PbBi2Ta2O9 (I4/mmm): calculated and measured properties

Lattice constant c. Calculations give 24.78 Å with DFT (r2SCAN). In the lab it is 25.4 Å (tetragonal).